Calculated properties

| Compound | Symmetry | Case | Method | Remark | Result |
|---|---|---|---|---|---|
| ordered Sn₀.₁₂₅Si₀.₃₇₅Ge₀.₅ | Cm | neutral Ge vacancy (V(Ge)) (site 8 of 8), simulation box of 48 atoms | PBE | doubtful | total spin moment m_s of the cell 0.236 μ_B; maximum site-projected spin moment 0.012 μ_B |
| Al₅InAs₄Sb₂ | C222 | - | SevenNet-l3i5 (machine-learned potential) | - | ΔH_f -0.33 eV per atom |
| TiGeO4 | Cmmm | (010) surface, 13.0 Å film | r2SCAN | - | average nearest-neighbour interatomic distance 1.864 Å; slab thickness d between the centres of the outermost atoms 12.33 Å; min. internuclear distance 1.796 Å |
| WIrO₄ | Cmmm | - | PBEsol | without LO-TO splitting | maximum zone-center phonon frequency (no LO-TO splitting) 749 1/cm |